{"compound": "bare Co(0001) surface", "system": "surface Co atom (bonded to 9 Co, and to Mo of the adsorbate; level with the adsorbate-free surface's top heavy atom; one of 2 alike) beside the adsorbed product of the step MoCl3* → MoCl2* + Cl* (earlier: MoCl5 dissociates at its bond to Cl, then the fragment gives Cl to the face), surface coverage 1.19 nm⁻²", "method": "r2SCAN ΔSCF on r2SCAN+rVV10 geometries", "remark": "its lab check passed, but had no case like this; its calibration, in a metal, may not carry over; the product may have lower forms; about the mean of a spin-split line", "Co 2p3/2 core-level binding energy relative to E_F (calibrated against one experimental peak) [eV]": 778.68}